Compound, Space group, Theory, Result
Ga2ClBr5, Pm, r²SCAN+D3(BJ), average volume per atom 33 Å³/atom
Co5Si6, "Immm, No. 71", DFT (PBEsol), average volume per atom 11 Å³/atom
ordered PbMgS0.5Se1.5, "P3m1, No. 156", HSE06 hybrid DFT, ΔHf -0.9 eV/atom
ScCr4C4, "I4/m, No. 87", DFT (PBEsol), average DOS within approximately ±0.2 eV of the Fermi level 0.758 states/eV per atom